Simulation summary

We ran transition-state theory on ωB97M-V//r2SCAN+rVV10 on the reaction O-H* + MoCp2H2 → O-MoH(C5H5)2* + H2 (MoCp2H2 = bis(cyclopentadienyl)dihydridomolybdenum) on a-SiO$_{2}$ slab with 4.1 surface OH per nm² (1.45 nm² cell, gas at 10 Pa) (remark: r2SCAN+rVV10 missed its lab check on sticking probabilities; a higher saddle may lie on the way; one patch of a glass that a learned potential made; the adsorbed and transition states count from slightly different forms of the surface; the reference surface relaxed to a lower form; the slab has a lower form; the surface rearranged as it relaxed) and found that its Arrhenius E$_{a}$ of the reaction from the adsorbed state at 250 °C is 1.45 eV and its log10(k/s⁻¹) from the adsorbed state at 250 °C is -1.0.